First-principles data

r2SCAN+rVV10 gives NH2 adsorbed on α-cristobalite SiO2(101) with 4.9 NH2 per nm² (undissociated, 0.61 molecules/nm²) (remark: the surface is metastable, as it has a lower form) a min. d(H···N), H-bond with surface N-H as the donor of 2.33 Å and a largest N-H bond length change upon adsorption of 0.002 Å.
r2SCAN+rVV10 predicts that HNMe2 adsorbed on Si(111), with one OH on each top Si atom (coverage 0.87 per nm², intact) (remark: an idealized termination) has a smallest H-acceptor separation among surface-donated O-H···N hydrogen bonds of 1.50 Å.
r2SCAN+rVV10 gives ZrCp(NMe2)3 adsorbed on hydroxylated β-Ga2O3(010), with 5.8 terminal OH and 5.8 bridging OH per nm² (undissociated, 0.73 molecules/nm²) a smallest H-acceptor separation among surface-donated O-H···N hydrogen bonds of 1.74 Å, a largest Zr-C bond length change upon adsorption of -0.088 Å, a largest Zr-N bond length change upon adsorption of 0.069 Å and a largest C-N bond length change upon adsorption of 0.012 Å.
r2SCAN+rVV10 gives XeF₂ adsorption on GaN(0001) covered by OH on 0.75 and H₂O on 0.25 of the top Ga atoms (undissociated, 0.95 molecules/nm²) (remark: the slab has an unscreened polarization field; the surface is metastable, as it has a lower form; at best metastable, as a reacted form is lower in r2SCAN+rVV10) a smallest H-acceptor separation among surface-donated O-H···F hydrogen bonds of 2.03 Å and a largest Xe-F bond length change upon adsorption of 0.019 Å.
r2SCAN+rVV10 gives Zr(NMe2)4 adsorbed on β-Si3N4(0001) with 6.0 OH and 6.0 NH per nm² (coverage 0.67 per nm², intact) (remark: the surface is metastable, as it has a lower form; at best metastable, as a reacted form is lower in r2SCAN+rVV10) a smallest H-acceptor separation among surface-donated O-H···N hydrogen bonds of 1.72 Å, a largest Zr-N bond length change upon adsorption of -0.036 Å and a largest C-N bond length change upon adsorption of 0.019 Å.
r2SCAN+rVV10 predicts that Ru(acac)3 adsorbed on hydroxylated anatase TiO2(001), with 4.7 terminal OH per nm² (coverage 0.39 per nm², intact) (remark: the gap nearly closes, so it's sensitive to the cell and method; the real surface's reconstruction is left out) has a min. d(H···O), H-bond with surface O-H as the donor of 1.61 Å, a largest Ru-O bond length change upon adsorption of 0.040 Å, a largest C-O bond length change upon adsorption of 0.022 Å and a maximum change in C–C bond length upon adsorption of -0.011 Å.
r2SCAN+rVV10 gives O₃ adsorbed on a chlorinated α-Al₂O₃(0001) surface with 5.1 Cl per nm² in terminal sites and 5.1 OH per nm² in bridging sites (undissociated, 0.73 molecules/nm²) a min. d(H···O), H-bond with surface O-H as the donor of 1.76 Å and a maximum change in O–O bond length upon adsorption of 0.026 Å.